Calculated properties

Formula, Symmetry, Case, Functional, Remark, Result, experimental value
CdIr₃O₈, Cmmm, -, DFT (r2SCAN), -, bulk modulus B0 233 GPa, -
ZrNb₆, R3̄, -, DFT (r2SCAN), -, computed band gap 0.00 eV, "ZrNb6 (phase not stated): band gap = 0 eV (a metal, no gap)"
orthorhombic cobalt ditelluride, Pnnm, -, "r2SCAN, quasi-harmonic to first order", -, "αV/3 at 300 K (r2SCAN) 12.6 10⁻⁶/K; mean linear CTE (300–1000 K, r2SCAN) 13.0 10⁻⁶/K; mode-averaged Grüneisen parameter at 300 K calculated with the r²SCAN functional 1.56; thermal pressure coefficient αK_T at 300 K calculated with r²SCAN 2.78 MPa/K", -
GaAl₂BO₆, Pnma, -, hybrid DFT (HSE06), -, computed smallest direct gap 6.40 eV, -
SrLaOs₂Ir₂Si₄, C222, -, DFT (r2SCAN), -, calculated density 10.24 g/cm^3; decomposition energy (negative if stable) 5 meV per atom; cohesive energy per atom 6.33 eV/atom; electronic DOS g(EF) 0.36 per eV per atom, -
AgGaSnSiP₄, P4̄2c, -, DFT (r2SCAN), -, "κph,a (300 K, r2SCAN BTE) 15.33 W m-1 K-1; BTE-calculated b-direction phonon thermal conductivity κph at 300 K in r2SCAN 15.33 W m-1 K-1; c-axis lattice thermal conductivity at 300 K from the Boltzmann transport equation with r2SCAN 13.15 W m-1 K-1; Λ50 at 300 K (phonon BTE, r2SCAN) 371.6 nm; mean κ_lat at 300 K with no phonon–isotope scattering (r2SCAN phonon BTE) 14.90 W m-1 K-1; fractional four-phonon contribution to the inverse lifetime of heat-carrying phonons at 300 K from Boltzmann transport theory at the r2SCAN level 8.9 %", -
GeTa8TeO25, I-4, -, hybrid DFT (HSE06), -, computed smallest direct gap 3.89 eV; calculated density 7.30 g/cm^3; decomposition energy (negative if stable) -4 meV per atom, -
InCrTe₂, P3̄m1, -, DFT (r2SCAN), -, bulk modulus B0 40 GPa, -
Zn₂ZrTiN₄, P3m1, "gap: HSE06, wavelength: 248, period: 100, width: 30, height: 150", "Meep, on PBEsol with the gap of HSE06", -, wire-grid PER at 248 nm 44.6 dB; wire-grid transmittance T at λ = 248 nm 41 %, -
Ti₃TaO₈, P4̄m2, -, "r2SCAN, from the optical spectrum", -, Drude plasma frequency 1.98 eV, -
Tl₂MgF₄, I4/mmm, -, rev-vdW-DF2, -, mean atomic volume 16.6 A^3/atom, -
orthorhombic GdTiO₃, -, -, r2SCAN+U, -, largest atomic magnetic moment 6.83 μB; net magnetization 1.18 T; energy gain of the FM state over the most stable alternative spin configuration -25 meV per magnetic atom, "saturation moment per atom = 1.16 μB (at high field, magnetization)"
CuPdO₂, Pmmm, temperature: 300, hybrid DFT (HSE06), without scattering by spins, "BTE-calculated κ_latt in the direction of easiest heat flow at 300 K (DFT-HSE06) 106.62 W m-1 K-1; mean lattice contribution to the thermal conductivity at 300 K with all elements monoisotopic (Boltzmann equation, HSE06) 76.86 W m-1 K-1; lattice contribution to the a-axis thermal conductivity at 300 K (HSE06 + BTE) 58.13 W m-1 K-1; HSE06-BTE κl ∥ b at 300 K 106.62 W m-1 K-1; HSE06 κph(300 K) along the crystallographic c axis from the Peierls–Boltzmann equation 48.26 W m-1 K-1", -
ScTa₃O₆, P6₃22, -, DFT (r2SCAN), -, mean atomic volume 11.8 A^3/atom, -
Na₃PtIn, P6̄m2, -, DFT (r2SCAN), -, "plasma frequency anisotropy ωp,mid/ωp,max along the principal axes 1; planar-surface αs 28 %; luminous transmittance in daylight (10 nm film) 60 %; plasmonic quality factor −ε1/ε2 at 633 nm 1.96; power reflection coefficient at 633 nm 76 %; absolute reflectance anisotropy between polarizations at 633 nm 14 points", -
Sr₄La₄Al₆WSiO₂₄, Cmmm, -, DFT (r2SCAN), -, computed band gap 2.48 eV, -